{"formula": "w-AlN", "case": "strained +1.5% in shear between [1-100] and [11-20]", "xc": "TM", "harmonic average of the effective mass of holes over crystal directions [m_0]": 0.694, "energy relative to the unstrained structure [meV atom⁻¹]": 0.897, "shearing stress [GPa]": 1.849}
{"formula": "cubic CuIr7", "sg": "Fm-3m", "case": "-2% isotropic strain within the (001) plane", "xc": "HISS+SOC", "remark": "doubtful: the average over energy may be far from the value at the Fermi level itself, and can even change the other way", "mean density of states in a window of roughly ±0.2 eV centred on EF [states/eV per atom]": 0.633}
{"formula": "monoclinic ordered In0.625Al0.125Ga0.25P0.125As0.875", "sg": "Pm", "case": "-1.5% isotropic strain within the (100) plane", "xc": "DFT (PBEsol)", "energy relative to the unstrained structure [meV atom⁻¹]": 4.429, "average in-plane stress (tensile positive) [GPa]": -1.834}
{"formula": "orthorhombic ordered Ba0.5Sr0.5Pb2O3", "sg": "Amm2", "case": "fixed BaSrSn4O6 cell", "xc": "rSCAN", "electron effective mass [m_0]": 0.31}
{"formula": "orthorhombic ordered Cs2Sr0.5Ca0.5MgBi2", "sg": "Ama2", "xc": "DFT (PBEsol)", "calculated E_gap [eV]": 0.75}
{"formula": "cubic LaAg3O4", "sg": "Pm-3n", "xc": "r2SCAN meta-GGA", "cell parameter a [angstrom]": 6.116, "ρ_calc [g/cm³]": 7.644, "⟨dNN⟩ [angstrom]": 2.223}
{"formula": "hexagonal delafossite YCuO2", "case": "+2.4% isotropic strain within the (10-10) plane", "xc": "r2SCAN meta-GGA", "remark": "doubtful", "harmonic average of the effective mass of holes over crystal directions [m_0]": 2.141}
{"formula": "monoclinic BeCd3Zn6S10", "sg": "Pm", "xc": "HSE06 hybrid DFT", "cell volume per atom [A^3/atom]": 20.9}